r2SCAN+rVV10, from the Fermi surface run on KCo2As2 (space group I4/mmm) finished: directionally averaged Drude plasma energy = 3.18 eV
r2SCAN, from the Fermi surface run on titanium oxide Ti4O5 (space group I4/m) finished: directionally averaged Drude plasma energy = 4.66 eV
r2SCAN, from the Fermi surface run on Hf-In compound Hf3In4 (space group P4/mbm) finished: directionally averaged Drude plasma energy = 2.18 eV
r2SCAN+rVV10, from the Fermi surface run on CsCu6P2 (space group P4/mmm) finished: directionally averaged Drude plasma energy = 4.37 eV
r2SCAN, from the Fermi surface run on Rb-Au-Cd compound Rb2Au2Cd (space group Immm) finished: directionally averaged Drude plasma energy = 4.74 eV
r2SCAN+rVV10, from the Fermi surface run on Nd2SbTe3 (space group P21/m) finished: directionally averaged Drude plasma energy = 4.34 eV
r2SCAN, from the Fermi surface run on lithium scandium oxide Li2Sc3O5 (space group C2/m) finished: directionally averaged Drude plasma energy = 3.10 eV
r2SCAN, from the Fermi surface run on titanium iron germanide TiFeGe (space group P-62m) finished: directionally averaged Drude plasma energy = 2.10 eV
r2SCAN+rVV10, from the Fermi surface run on Cs-In-Bi compound CsIn2Bi2 (space group I4/mmm) finished: directionally averaged Drude plasma energy = 3.45 eV
r2SCAN, from the Fermi surface run on Mo-Mn-Pt compound MoMnPt2 (space group P4/mmm) finished: directionally averaged Drude plasma energy = 3.06 eV
r2SCAN, from the Fermi surface run on ThB12 (thorium dodecaboride) (space group Fm-3m) finished: directionally averaged Drude plasma energy = 5.89 eV
r2SCAN, from the Fermi surface run on scandium niobium boride ScNbB4 (space group P6/mmm) finished: directionally averaged Drude plasma energy = 4.43 eV
r2SCAN+rVV10, from the Fermi surface run on NaGe2Si4 (space group Cmcm) finished: directionally averaged Drude plasma energy = 3.96 eV
r2SCAN, from the Fermi surface run on HfSbTe (space group P4/nmm) finished: directionally averaged Drude plasma energy = 4.14 eV
r2SCAN, from the Fermi surface run on uranium iridium boride UIr3B2 (space group P6/mmm) finished: directionally averaged Drude plasma energy = 3.87 eV
r2SCAN+rVV10, from the Fermi surface run on Zr-Sn compound Zr5Sn3 (space group P63/mcm) finished: directionally averaged Drude plasma energy = 2.48 eV